{"formula": "orthorhombic C2CuN3", "sg": "Cmcm", "case": "ε_biax = -2% in the (001) plane", "xc": "vdW-DF3-opt1", "remark": "doubtful: it relaxed to a cell whose proportions differ from the given one's by over 8%", "average volume per atom [Å³/atom]": 12.2}